{"compound": "surface reaction MoF5(ads) + Al(ads) → MoF4(ads) + AlF(ads) on Mo(110)", "method": "optB88-vdW//rev-vdW-DF2", "remark": "this method puts whole depositions too far uphill", "Δ_rE for separately adsorbed species [eV]": -1.30}
{"compound": "surface reaction CHCHCCHO_ads → CHCHCCO_ads + H_ads on single-crystal Ir(111)", "method": "rev-vdW-DF2", "remark": "not checked against measurements", "Δ_rE for separately adsorbed species [eV]": -0.08}
{"compound": "Ru(0001)-(1×1)-H with H in fcc sites", "system": "reaction H2 → H* + H*, cell footprint 1.01 nm²", "method": "r2SCAN+rVV10", "remark": "not checked against measurements; the product is barely a minimum", "adsorbed-product state energy with respect to the isolated reactants [eV]": 0.68}
{"compound": "H-terminated Ge(001)-(2×1)", "system": "reaction H* + H* → H2(g) (recombinative desorption) with one atom from each of two neighbouring top atoms that aren't dimerised (GeH-H and SnH-H), cell cross-section 2.56 nm² parallel to the surface", "method": "r2SCAN+rVV10", "remark": "not checked against measurements", "reaction energy ΔE_r to the isolated products [eV]": -0.27, "pre-desorption reaction energy (to adsorbed products) [eV]": -0.30, "desorption energy of the gas-phase product [eV]": 0.04}
{"compound": "SiHCl3* dissociation to SiHCl2* + Cl* over Si-terminated TiSi(210) (lattice constants b < c < a)", "method": "RPBE//rev-vdW-DF2", "remark": "not checked against measurements", "Δ_rE for separately adsorbed species [eV]": -0.63}
{"compound": "the reaction Rh(CH3C(CH2)CH3)(CO)2* → Rh(CO)2* + CH3C(CH2)CH3* on Al/Rh-terminated RhAl(110)", "method": "r2SCAN+rVV10//rev-vdW-DF2", "remark": "this method puts whole depositions too far uphill", "Δ_rE for separately adsorbed species [eV]": 0.14}
{"compound": "AlBrI(a) → AlI(a) + Br(a) on Al3Sc(111)-Al/Sc", "method": "rev-vdW-DF2", "remark": "this method puts whole depositions too far uphill", "Δ_rE for separately adsorbed species [eV]": -0.12}
{"compound": "surface reaction CH3CCH_ads → CH3CC_ads + H_ads on single-crystal Co(0001)", "method": "rev-vdW-DF2", "remark": "not checked against measurements", "Δ_rE for separately adsorbed species [eV]": 0.22}
{"compound": "F-terminated Si(100)-(2×1), one F per dimer atom", "system": "etch step (*Si)2(*SiF)Si• + ClF3(g) → (*Si)2(*SiF)SiF + ClF2(g) (the dangling bond taking F from ClF3), simulation cell with a 1.18 nm² cross-section parallel to the surface", "method": "r2SCAN+rVV10", "remark": "not checked against measurements; other bonds change too", "reaction energy with products still adsorbed, relative to the separated reactants [eV]": -5.77}
{"compound": "CH3NH* dissociation to CH2NH* + H* on Ni-terminated δ-Ni2Si(100) (cell axes ordered b < a < c)", "method": "rev-vdW-DF2", "remark": "not checked against measurements", "Δ_rE for separately adsorbed species [eV]": 0.52}
{"compound": "reaction AlH(CH3)2Cl(a) → Al(CH3)2Cl(a) + H(a) on Al-terminated γ-TiAl(110)", "method": "RPBE//rev-vdW-DF2", "remark": "this method puts whole depositions too far uphill; a bond is so stretched that an adsorbate may be little more than its pieces", "Δ_rE for separately adsorbed species [eV]": -0.55}
{"compound": "amorphous Si3N4 with 4.3×10¹⁴ cm⁻² NH2 and 4.3×10¹⁴ cm⁻² NH", "system": "reaction [C3H4F3S]* + MoCl5 → Cl* + [C3H4F3S]MoCl4 at a full inhibitor layer of CF3C2H4SH (bound by CF3C2H4SH + NH2* → C3H4SF3* + NH3; 3.4 per nm²), cell footprint 1.16 nm²", "method": "rev-vdW-DF2//r2SCAN+rVV10", "remark": "not checked against measurements; its edge-sharing tetrahedra may be unusually reactive; one patch of a glass that a learned potential made; the slab has a lower form", "adsorbed-product state energy with respect to the isolated reactants [eV]": -1.00}
{"compound": "surface reaction Rh(CH2CHCH2)(CO)2(ads) + H(ads) → Rh(CO)2(ads) + CH3CHCH2(ads) on Rh(211)", "method": "RPBE//rev-vdW-DF2", "remark": "this method puts whole depositions too far uphill", "Δ_rE for separately adsorbed species [eV]": -0.22}
{"compound": "(100) surface of Si0.5Ge0.5 in the 2×1 reconstruction with one Cl at each end of every dimer", "system": "etch step (*Si)2SiCl2 → the surface without it + SiCl2(g) (SiCl2 leaving; once the site has reacted with 1 Cl2), target Si starting with two Si–Cl bonds (2.04, 2.06 Å) and two Si–Si bonds (2.33, 2.33 Å), 2.33 Å bond severed, in-plane cell area 1.22 nm²", "method": "r2SCAN+rVV10", "remark": "this method missed its lab check on desorption; includes the strain of a crowded layer; one random arrangement of the alloy", "energy of reaction to form the isolated products [eV]": 2.03}
{"compound": "AlH(CH3)2(a) → Al(CH3)2(a) + H(a) on CoAl(110)-Al/Co", "method": "rev-vdW-DF2", "remark": "this method puts whole depositions too far uphill", "Δ_rE for separately adsorbed species [eV]": -0.03}
{"compound": "aminated monoclinic HfO2(001) with 3.8 nm⁻² of bridging NH2 and 3.8 nm⁻² of bridging OH", "system": "etch step *Hf + *OH + HI(g) → *Hf-I + H2O(g) (HI turning OH into H2O), simulation cell with a 1.06 nm² cross-section parallel to the surface", "method": "rev-vdW-DF2//r2SCAN+rVV10", "remark": "not checked against measurements; other bonds change too; the surface is metastable, as it has a lower form", "reaction energy ΔE = E(separated products) − E(separated reactants) [eV]": 0.86, "reaction energy with products still adsorbed, relative to the separated reactants [eV]": -1.24, "desorption energy of the volatile product [eV]": 2.09}
{"compound": "CH3NH2(ads) → CH2NH2(ads) + H(ads) on Al-terminated θ-phase CuAl2(001)", "method": "optB88-vdW//rev-vdW-DF2", "remark": "not checked against measurements", "Δ_rE for separately adsorbed species [eV]": 0.20}
{"compound": "cyclo[CH2CH2CHCHCH]* → CpH* + H* on Si-terminated TaSi2(10-12)", "method": "optB88-vdW//rev-vdW-DF2", "remark": "not checked against measurements", "Δ_rE for separately adsorbed species [eV]": 0.24}
{"compound": "dissociation of adsorbed RuCl(CO) into adsorbed RuCl and CO on the Al-terminated RuAl(100) surface", "method": "RPBE//rev-vdW-DF2", "remark": "this method puts whole depositions too far uphill", "Δ_rE for separately adsorbed species [eV]": 1.01}
{"compound": "methylated amorphous SiO2 with 2.8 Si-CH3/nm² and 1.4 OH/nm² (model of SiOCH)", "system": "reaction O-H* + Ru(PhEt)(Et-chd) → O-Ru(PhEt)(Et-chd·H)* (Ru(PhEt)(Et-chd) = (1-ethyl-1,4-cyclohexadiene)(ethylbenzene)ruthenium), cell footprint 1.45 nm²", "method": "optB88-vdW//r2SCAN+rVV10", "remark": "not checked against measurements; one patch of a glass that a learned potential made; the slab may have a lower form", "adsorbed-product state energy with respect to the isolated reactants [eV]": -0.91}
{"compound": "bare W(110)", "system": "reaction SiH3(NiPr2) → SiH2(NiPr2)* + H* (SiH3(NiPr2) = (diisopropylamino)silane), 1.13 nm² cell", "method": "r2SCAN+rVV10", "remark": "not checked against measurements; other bonds change too", "adsorbed-product state energy with respect to the isolated reactants [eV]": -4.10}
{"compound": "surface reaction HCN_ads → CN_ads + H_ads on single-crystal Cu(111)", "method": "RPBE//rev-vdW-DF2", "remark": "not checked against measurements", "Δ_rE for separately adsorbed species [eV]": -0.27}
{"compound": "MoF6(a) + Si(a) → MoF5(a) + SiF(a) on Mo5Si3(110) (Si-terminated)", "method": "r2SCAN+rVV10//rev-vdW-DF2", "remark": "this method puts whole depositions too far uphill", "Δ_rE for separately adsorbed species [eV]": -1.67}
{"compound": "reaction Mo((CH3)3CN)* → Mo* + (CH3)3CN* on Si-terminated hexagonal MoSi2(10-11)", "method": "rev-vdW-DF2", "remark": "this method puts whole depositions too far uphill", "Δ_rE for separately adsorbed species [eV]": 0.50}
{"compound": "amorphous Al2O3 with 7.2 OH per nm²", "system": "reaction C6H6N* + H2O → aniline + OH* at a full inhibitor layer of aniline (bound by aniline + OH* → C6H6N* + H2O; 4.5 per nm²), 1.11 nm² cell", "method": "r2SCAN+rVV10", "remark": "this method missed its lab check on layers' densities and losses; one patch of a glass that a learned potential made; the slab has a lower form", "adsorbed-product state energy with respect to the isolated reactants [eV]": -0.68, "net reaction energy with reactants and products at infinite separation [eV]": -0.20, "E_des of the gaseous product [eV]": 0.48}
{"compound": "the reaction PO* → O* + P* on Si-terminated MnP-type RhSi(011) (axes b < a < c)", "method": "rev-vdW-DF2", "remark": "not checked against measurements", "Δ_rE for separately adsorbed species [eV]": 0.79}
{"compound": "surface decomposition of CH3CHCH* to CH3CCH* + H* on the Si termination of Mo3Si(110)", "method": "r2SCAN+rVV10//rev-vdW-DF2", "remark": "not checked against measurements", "Δ_rE for separately adsorbed species [eV]": 0.30}
{"compound": "m-ZrO2(-111) hydroxylated with 4.5 bridging OH nm⁻²", "system": "reaction C4H10O3P* + H2O → BuPO3H2 + OH* at a full inhibitor layer of butylphosphonic acid (bound by BuPO3H2 + OH* → PC4H10O3* + H2O; 4.5 per nm²), cell footprint 1.33 nm²", "method": "HSE06-D3(BJ)//r2SCAN+rVV10", "remark": "r2SCAN+rVV10 missed its lab check on layers' densities and losses; other bonds change too; the reference surface relaxed to a lower form", "net reaction energy with reactants and products at infinite separation [eV]": 2.12, "E_des of the gaseous product [eV]": 1.66}
{"compound": "surface decomposition of CH4* to CH3* + H* on the Al termination of Al3Ti(110)", "method": "r2SCAN+rVV10//rev-vdW-DF2", "remark": "not checked against measurements", "Δ_rE for separately adsorbed species [eV]": 0.53}
{"compound": "a-TiO2 slab with 4.1 surface OH per nm²", "system": "reaction O-[C3H9Si]* + MoCl5 → O-MoCl4* + [C3H9Si]Cl at a full inhibitor layer of (dimethylamino)trimethylsilane (bound by SiMe3(NMe2) + H* → SiC3H9* + C2H7N; 3.4 per nm²), less one molecule per cell,, cell footprint 1.46 nm²", "method": "optB88-vdW//r2SCAN+rVV10", "remark": "not checked against measurements; one patch of a glass that a learned potential made; the separated products may be too high", "net reaction energy with reactants and products at infinite separation [eV]": -1.04}
{"compound": "hydrogenated a-Si containing 10 atomic percent hydrogen (represented by H12Si108)", "system": "reaction Si-Si + HF → Si-F + H-Si of one molecule with one Si-Si bond, 2 typical bonds, averaged", "method": "r2SCAN+rVV10", "remark": "this method missed its lab check on reaction energies; a learned potential made the glass; some cells of the glass have a lower form; many such bonds gave no path", "energy change on reaction, starting from the free gas and the gas-free glass (negative when favoured) [eV]": -0.18}
{"compound": "reaction Ti(N(CH3)2)(Cp)* → Ti(N(CH3)2)* + (Cp)* on Si-terminated C49-TiSi2(021) (axes a < c < b)", "method": "rev-vdW-DF2", "remark": "this method puts whole depositions too far uphill", "Δ_rE for separately adsorbed species [eV]": 0.87}